Calculated properties

Calculations on the Zn-C pair (Zn_{Si}–C_{i}) in Si-I (charge -1, spin 1/2, about C2v symmetry, nucleus: Si with 1 C at 1.80 Å and 3 Si at 2.33 to 2.46 Å, 1.8 Å from the atom with the most spin, mean of 2 alike) with HSE06 (remark: a lower, rearranged state exists; the isotropic part lacks core polarization) yield an eigenvalue of A(²⁹Si) closest to zero of 31.5 MHz, a ²⁹Si A-tensor principal component of second-largest magnitude of 32.8 MHz and a largest-magnitude principal component of A(²⁹Si) of 34.1 MHz.

With HSE06, we obtain for the Al-N pair (AlSi–NO) in low quartz (SiO2) (charge +1, spin 1/2, about C1 symmetry, nucleus: Si with 4 O at 1.58 to 1.73 Å, 2.84 Å from the atom with the most spin) (remark: the isotropic part lacks core polarization) an eigenvalue of A(²⁹Si) closest to zero of 7.53 MHz, a ²⁹Si A-tensor principal component of second-largest magnitude of 8.57 MHz and a largest-magnitude principal component of A(²⁹Si) of 9.46 MHz.

Calculations on the O-F pair (O_{C}–F_{i}) in 4H-SiC (4H polytype, charge 0, spin 1/2, on the quasi-cubic site of C, about Cs symmetry, nucleus: Si with 4 C at 1.87 to 1.89 Å, 2.73 Å from the atom with the most spin, mean of 2 alike) with HSE06 (remark: the isotropic part lacks core polarization) yield an eigenvalue of A(²⁹Si) closest to zero of -6.36 MHz, a ²⁹Si A-tensor principal component of second-largest magnitude of -6.55 MHz and a largest-magnitude principal component of A(²⁹Si) of -11.9 MHz.

Calculations on a Ga atom occupying a Si lattice site (GaSi) in beta-Si3N4 (charge 0, spin 1/2, about Cs symmetry, nucleus: Si with 4 N at 1.69 to 1.75 Å, 4.45 Å from the atom with the most spin, mean of 2 alike) with HSE06 (remark: the isotropic part lacks core polarization) yield an eigenvalue of A(²⁹Si) closest to zero of 1.02 MHz, a ²⁹Si A-tensor principal component of second-largest magnitude of 1.34 MHz and a largest-magnitude principal component of A(²⁹Si) of 1.47 MHz.

With HSE06, we obtain for the C-vacancy pair (CN–VO) in sinoite (Si2N2O) (charge 0, spin 1/2, about C1 symmetry, nucleus: Si with 1 O at 1.63 Å, 2 N at 1.72 to 1.73 Å and 1 C at 1.81 Å, 1.81 Å from the atom with the most spin) (remark: the isotropic part lacks core polarization) an eigenvalue of A(²⁹Si) closest to zero of 32.8 MHz, a ²⁹Si A-tensor principal component of second-largest magnitude of 35.8 MHz and a largest-magnitude principal component of A(²⁹Si) of 37.2 MHz.